When the reaction Mo(CO)6 → Mo(CO)5* + CO* at a full inhibitor layer of butylamine (bound by BuNH2 → C4H10N* + ½ H2; 6.1 per nm²), less one molecule per cell, on bare tungsten(110) (1.48 nm² periodic slab model) is calculated with r²SCAN+rVV10 (remark: not checked against measurements; the inhibitors move aside, over an unknown barrier; the top may be a constrained point on the way into the layer), the E<sub>TS</sub> − E(separated reactants) is 2.36 eV and the transition-state energy difference between the inhibited and uninhibited surfaces (inhibited − uninhibited, each at its best site) is 7.96 eV.
We ran LAK on r²SCAN geometries on the threading mixed (a+c) dislocation in InN [P63mc] (Burgers vector 1/3⟨11-23⟩, line along [0001], glide plane (1-100), core structure: 5/7 ring, dipole array with cores 21 Å apart) (remark: the same calculation in HSE06 missed its lab check; the cell has little or no gap, so it may not be converged; bands overlap or are partly filled) and found that its HOMO position above bulk E<sub>v</sub>, bulk bandgap 0.23 eV is 0.50 eV and its lowest unoccupied state above the bulk valence band maximum, for a bulk band gap of 0.23 eV is 0.48 eV.
We ran r²SCAN with HSE06 band edges on a W<sub>Y</sub> center in rhombohedral YOF [R-3m] (optimal growth conditions for doping, W at 0 eV and Y at -4.87 eV on a chemical-potential scale where the pure elements are 0) (remark: an unsure finite-size correction; not checked against measurements) and found that its defect formation energy at the valence band maximum (q = -4) is 27.33 eV.
We ran r²SCAN on r²SCAN+rVV10 geometries on one Ar atom in a-SiOₓ (x = 1.75, Si<sub>40</sub>O<sub>70</sub> model) (at one cell's limiting aperture, a ring window of 8 Si and 7 O atoms, centered 2.54 Å from the closest atom of the undeformed glass, nearest contact Ar–O 2.77 Å) (remark: not checked against measurements; the glass is a bond-switching model) and found that its permeation energy barrier ΔE<sub>perm</sub> (top of the easiest pathway through the glass, with the free gas as zero) is 0.66 eV and its diffusion energy barrier ΔE<sub>diff</sub> (top of the easiest pathway through the glass, with the lowest-energy site as zero) is 0.76 eV.
When Si<sub>0.5</sub>Ge<sub>0.5</sub>(100)-(2×1), with one H on each dimer atom, after replacing 0.8 H per nm² by Br (in-plane supercell area: 1.23 nm2) is calculated with r²SCAN+rVV10 (remark: from a provisional projection; one random arrangement of the alloy), the ICOHP(Br-Si), mean for added Br bonded to 1 Si is -6.10 eV and the mean ICOBI per Br–Si bond, added Br with 1 Si neighbours is 0.89.
We ran B2GP-PLYP-D3(BJ)//ωB97X-D3(BJ) on the gas-phase dissociation SiMe3(acac) → SiMe2(acac) + CH3 (acac: acetylacetonato) (remark: not checked against measurements) and found that its bond dissociation energy D_0 is 1.83 eV.
We ran transition-state theory on ωB97M-V//r²SCAN+rVV10 on the reaction O-H* + HfCl4 → O-HfCl3* + HCl at a full inhibitor layer of 1,3-diisopropylimidazol-2-ylidene (bound by IiPr + H* → C9H17N2*; 0.7 per nm²) on amorphous SiO2 with 4.1 OH per nm² (1.45 nm² cell, gas at 10 Pa) (remark: not checked against measurements; one patch of a glass that a learned potential made; the slab has a lower form; with estimated vibrations) and found that its Arrhenius activation energy of the surface reaction starting from the adsorbed state at 250 °C is 1.24 eV, its log10 of the forward rate constant from the adsorbed state (s⁻¹) at 250 °C is 1.2, its log10(k_−1/s⁻¹) for the reverse step at 250 °C is 4.4 and its log10 of the reaction probability per impingement at T = 250 °C is 0.0.
When the reaction O-H* + Hf(MeCp)2Me2 → O-Hf(MeCp)Me2* + MeCpH (Hf(MeCp)2Me2 = dimethylbis(methylcyclopentadienyl)hafnium) at a full inhibitor layer of butanethiol (bound by BuSH + OH* → C4H9S* + H2O; 3.3 per nm²) on amorphous HfO<sub>2</sub> surface bearing 6.7 OH groups per nm² (A = 1.19 nm², P = 10 Pa) is calculated with transition-state theory on ωB97M-V//r²SCAN+rVV10 (remark: not checked against measurements; a higher saddle may lie on the way; a surface atom is drawn up, over an unknown barrier; an unconfirmed saddle; one patch of a glass that a learned potential made; with estimated vibrations), the log10 of the forward rate constant from the adsorbed state (s⁻¹) at 250 °C is -18.6.
When HfCl4 adsorbed on TiN(111), with a full layer of NH in the places of the next N (0.93 nm² cell) is calculated with optB88-vdW//r²SCAN+rVV10 (remark: not checked against measurements), the ΔE<sub>ads</sub> for the molecularly adsorbed state (negative = stable) is -1.43 eV.
When an O atom (bonded to 2 In and 1 Ga; 3.04 Å from the defect) at an O vacancy (charge 0; the missing O was bonded to 3 In and 1 Zn; nearest metals Zn at 1.7 Å, In at 1.8 Å, In at 2.2 Å, In at 2.6 Å and Zn at 3.5 Å) in amorphous In-Ga-Zn-O (In:Ga:Zn = 2:1:1) is calculated with DFT (r2SCAN) (remark: not checked against measurements; a learned potential made the glass; with the core hole its sign may differ), the initial-state chemical shift of the O 1s binding energy from its mean in the defect-free film is -0.11 eV and the initial-state oxygen 1s core-electron binding energy minus that of the same atom without the defect is 0.07 eV.
When an O atom (bonded to 3 Al at 1.91 to 2.00 Å and 1 Ti at 2.04 Å; 2.0 Å into the amorphous Al2O3 from the electrode's outer plane) in a stack of TiN(001)/a-Al<sub>2</sub>O<sub>3</sub>/TiN(001) stack with 5.2 extra O atoms per nm² is calculated with LAK ΔSCF on r²SCAN geometries (remark: atoms' shifts narrowly missed their lab check; one small model of the interface; the stack has a lower, rebuilt form; the oxide's binding energies are probably too high), the oxygen 1s photoelectron binding energy E<sub>b</sub> below the Fermi level, calibrated to one experimental reference line is 530.81 eV.
When the transition state of the gas-phase oxidative addition Mo(CO)5 + CH4 → MoH(CH3)(CO)5 (singlet path) is calculated with ωB97X-D3(BJ), the breaking carbon–hydrogen bond distance is 1.89 Å, the C-H Mayer bond order (breaking bond) is 0.18, the bond-forming Mo···C distance is 2.34 Å, the Mayer bond index for the forming Mo-C bond is 0.81, the bond-forming Mo···H distance is 1.69 Å and the Mayer bond index for the forming Mo-H bond is 0.65.
We ran r²SCAN+rVV10 on the reaction S(g) → S(surface) on Cu(111) slab, initially bare, with S surface coverage of 4.6 atoms per square nanometre (in-plane supercell area: 0.66 nm2) (remark: this method missed its lab check) and found that its mean ΔE<sub>rxn</sub> from zero up to this coverage is -4.70 eV.
When a pair of neutral Cs and Bi atoms in vacuum (lowest-energy spin-unrestricted solution found) is calculated with scalar-relativistic LDA (remark: unlike r2SCAN's), the net number of unpaired spins at a separation of 0.7 Å is 2.
When an N atom (bonded to 2 C and Ti) of intact adsorbed Ti(NMe2)4 on bare MgO(100) surface (0.71 nm⁻² coverage) is calculated with r²SCAN ΔSCF on r²SCAN+rVV10 geometries (remark: its lab check passed, but had no case like this), the BE(N 1s) relative to E<sub>vac</sub> of the surface prior to adsorption (single-line experimental calibration) is 402.08 eV.
We ran PBEsol on HSE06 geometries on the V<sub>Zn</sub>-Ga<sub>Zn</sub> associate in ZnGaInO<sub>4</sub> [P2/m] (Ga and Zn ordered in rows, charge 0, spin 1/2, about Cs symmetry, nucleus: In with 6 O at 2.13 to 2.24 Å, 2.22 Å from the atom with the most spin, mean of 2 alike) (remark: this charge is never the stable one) and found that its ¹¹⁵In nuclear quadrupole coupling constant is 187 MHz and its atomic spin population (Voronoi partitioning) is -0.004 electrons.
When a single Mo adatom at a close-packed step, with Ru in every second site of its edge, of Mo(110) is calculated with transition-state theory on PBEsol with r²SCAN+rVV10's prefactor (remark: the same calculation in r2SCAN+rVV10 missed its lab check on barriers; the added element's arrangement is assumed), the jump rate per path parallel to the step at its foot, 25 °C is 5.2 s⁻¹, the jump rate per path parallel to the step at its foot, 100 °C is 1100 s⁻¹, the jump rate per path parallel to the step at its foot, 250 °C is 530000 s⁻¹ and the jump rate per path parallel to the step at its foot, 400 °C is 1.6e+07 s⁻¹.
When the gas-phase ion-pair formation e⁻ + ZrH(NHMe)3 → ZrH(NHMe)2⁺ + NHMe⁻ + e⁻ is calculated with r²SCAN-D4//ωB97X-D3(BJ) (remark: not checked against measurements), the 0 K thermochemical threshold energy is 9.50 eV.
We ran hybrid DFT (HSE06) on N on O's site in a stack of monoclinic HfO<sub>2</sub>(001) between TaN(001) electrodes (2.1 Å from the terminating plane of the electrode at interface 1, local bonding 2 Hf + 1 Ta, density per area 7.5×10¹³ cm⁻²) (remark: one site in one model; includes a wider rearrangement of the stack; not checked against measurements) and found that its formation energy at the Fermi energy of the electrode, using N<sub>2</sub> and O<sub>2</sub> molecules as chemical potential references is 2.40 eV.
When a (111) superlattice of perovskite SrTiO3 and SrZrO3 (1 and 3 cation planes in turn, stress-free) is calculated with HSE06 on r²SCAN+rVV10 geometries (remark: not checked against measurements), the formation energy relative to 0.25 perovskite SrTiO<sub>3</sub> + 0.75 perovskite SrZrO<sub>3</sub> is 59.2 meV per formula unit.
When Pca2₁ ZrO<sub>2</sub> with 6.25% Pr on cation sites, compensated by vacancies on 1.56% of O sites (stress-free, Zr<sub>30</sub>Pr<sub>2</sub>O<sub>63</sub> SQS supercell, one configuration) is calculated with hybrid DFT (HSE06), the direction-averaged clamped-strain static permittivity is 25.8, the static relative permittivity ε<sub>r</sub> along the long axis a at constant strain is 21.7, the constant-strain static dielectric constant, b-axis component is 27.1 and the ε<sub>cc</sub>(0) at fixed strain, c being the polar axis is 28.7.
When a surface Si atom (bonded to 2 Si and 2 Ti, and to N of the adsorbate; 0.2 Å above the adsorbate-free surface's top heavy atom) beside intact adsorbed N2 on clean C54-TiSi<sub>2</sub>(001) (0.64 nm⁻² coverage) is calculated with r²SCAN ΔSCF on r²SCAN+rVV10 geometries (remark: its lab check passed, but had no case like this; the thin slab distorts; the surface is metastable, as it has a lower form; a bond of the surface opens), the binding energy of the Si 2p3/2 photoemission line (zero at the Fermi level, calibrated using one measured line) is 99.55 eV, the Si 2p3/2 relative binding energy (substrate line set to zero) is 0.58 eV, the Si 2p3/2 BE shift from the substrate line (initial-state part only) is 0.52 eV and the core-hole screening contribution to the Si 2p3/2 BE shift relative to the substrate signal is 0.06 eV.
When the reaction 1/2 Cl2(g) → Cl(surface) on initially bare AlN(10-10), after adsorbing 8.6 Cl per nm² (0.93 nm² cell) is calculated with r²SCAN+rVV10 (remark: not checked against measurements; a rebuilt layer, which a real surface needn't reach), the mean ΔE<sub>rxn</sub> from zero up to this coverage is -1.67 eV and the mean reaction energy between 6.5 nm⁻² and this coverage is 0.38 eV.
We ran r²SCAN+rVV10 with PBEsol's Born charges and ε∞ on perovskite SrHfO3 with 1 Mg for Hf and 2 Nb for Hf in 8 formula units (lowest arrangement found, stress-free, space group P-1, pseudocubic axes a ≤ b ≤ c, single domain at 0 K and fixed strain) (remark: not checked against measurements) and found that its a-axis large-signal dielectric constant κ for a ±1 MV/cm field swing is 37.1, its ΔP<sub>a</sub> at E = 1 MV/cm is 3.20 μC/cm² and its capacitive energy density at an a-axis electric field of 1 MV/cm is 1.59 J/cm³.
We ran RPBE//rev-vdW-DF2 on N<sub>2</sub>O(ads) → NO(ads) + N(ads) on Ru(0001) at a PhEt precoverage of 1.3 nm⁻² (1.59 nm² cell, PhEt: ethylbenzene) (remark: not checked against measurements) and found that its ΔE<sub>rxn</sub> (species adsorbed separately) is -1.91 eV.
When a Cl atom (in Cl2In; bonded to In) of reacted InCl3 (split into Cl2In (on Co and Si) and Cl (on Co and Si)) on adsorbate-free CoSi<sub>2</sub>(111) cut to expose an intact Si-Co-Si sandwich layer (0.91 nm⁻² coverage) is calculated with r²SCAN on r²SCAN+rVV10 geometries (remark: other products may be lower), the Bader effective charge of chlorine in the ground state is -0.54 e.
When near-interfacial V_O defect with one Cl atom added, a-Al<sub>2</sub>O<sub>3</sub> on a-In<sub>3</sub>GaZn<sub>2</sub>O<sub>8</sub> (a-In<sub>3</sub>GaZn<sub>2</sub>O<sub>8</sub> side of interface 1, d = 0.4 Å) is calculated with DFT (r2SCAN) (remark: one site in one model; a lower structure may be missing; not checked against measurements), the reaction energy of passivation with Cl<sub>2</sub> as the atomic reservoir, E<sub>F</sub> at midgap of amorphous In<sub>3</sub>GaZn<sub>2</sub>O<sub>8</sub> (negative if exothermic) is -0.89 eV and the defect passivation energy using HCl precursor, 1/2 H<sub>2</sub> released, mid-gap Fermi level of amorphous In<sub>3</sub>GaZn<sub>2</sub>O<sub>8</sub> (negative = energy released) is 0.08 eV.
When the elementary step Al(CH<sub>3</sub>)<sub>2</sub>Cl* → Al(CH<sub>3</sub>)<sub>2</sub>* + Cl* on the Al-terminated (110) surface of γ-TiAl is calculated with RPBE//rev-vdW-DF2 (remark: this method puts whole depositions too far uphill), the ΔE<sub>rxn</sub> (species adsorbed separately) is 0.33 eV.
We ran DFT (PBEsol) on Zr-doped wurtzite AlN with Zr on 6.25% of cation sites and charge-compensating vacancies on 2.08% of cation sites ((0001) film, +1% epitaxial strain, one Al<sub>44</sub>Zr<sub>3</sub>N<sub>48</sub> SQS supercell) (remark: the same calculation in r2SCAN+rVV10 missed its lab check) and found that its thickness-extensional coupling factor squared, k_t² is 15.9 %.
We ran scalar-relativistic r²SCAN on an isolated pair of neutral K and Mn atoms (lowest electronic state found, the interaction energy over the bare nuclei's repulsion) (remark: not checked against measurements) and found that its V(r)/[Z₁Z₂e²/(4πε₀r)] at a separation of 0.5 Å is 0.0678, its V(r)/[Z₁Z₂e²/(4πε₀r)] at a separation of 0.6 Å is 0.0467, its V(r)/[Z₁Z₂e²/(4πε₀r)] at a separation of 0.7 Å is 0.0301, its V(r)/[Z₁Z₂e²/(4πε₀r)] at a separation of 0.8 Å is 0.0200, its V(r)/[Z₁Z₂e²/(4πε₀r)] at a separation of 0.9 Å is 0.0143 and its V(r)/[Z₁Z₂e²/(4πε₀r)] at a separation of 1 Å is 0.0105.
We ran scalar-relativistic r²SCAN on a pair of neutral F and Ne atoms in vacuum (putative electronic ground state) and found that its E(HOMO) at a distance of 0.3 Å is -4.25 eV, its E(HOMO) at a distance of 0.35 Å is -5.49 eV, its E(HOMO) at a distance of 0.4 Å is -4.25 eV, its E(HOMO) at a distance of 0.45 Å is -3.56 eV, its E(HOMO) at a distance of 0.5 Å is -3.28 eV and its E(HOMO) at a distance of 0.6 Å is -2.87 eV.
We ran harmonic transition-state theory on RPBE//rev-vdW-DF2 on the surface reaction H<sub>2</sub>O_ad → OH_ad + H_ad on Si-terminated MoSi<sub>2</sub>(112) (tetragonal phase) in the presence of 7.3 coadsorbed O per nm² (periodic surface cell of 1.24 square nanometres) (remark: the surface itself rearranges; the layer rearranges into a lower form than its reference; the layer has a lower arrangement that the search missed; the barrier may be too high, as the path starts above the reactants' lowest state; counts from the reactant's rearranged layer; the top may be too high, as its layer is in a higher form than the reactant's; may include a further rebuilding of the surface) and found that its log10 of the rate constant of the forward reaction in s⁻¹ at 200 °C is 5.7, its log10 of the rate constant of the forward reaction in s⁻¹ at 300 °C is 7.1, its log10 of the rate constant of the forward reaction in s⁻¹ at 400 °C is 8.1 and its log10 of the site-normalized backward rate constant in s⁻¹ at unit coverages, 300 °C is -5.0.